DFT results

Q: What does r²SCAN with spin–orbit coupling give for HgK$_{2}$SiS$_{4}$ (No. 5)?
A: The valence-band spin-splitting energy is 7 meV, the linear-in-k valence-band spin-splitting parameter is 0.11 eV Å and the conduction-band spin splitting Δ$_{c}$ is 0.00 meV.

Q: What does r²SCAN with spin–orbit coupling give for AlPo (P63/mmc)?
A: The valence-band spin-splitting energy is 0.00 meV, the linear-in-k valence-band spin-splitting parameter is 0.00 eV Å, the conduction-band spin splitting Δ$_{c}$ is 0.00 meV and the coefficient α of the linear-in-k spin splitting in the conduction band is 0.00 eV Å.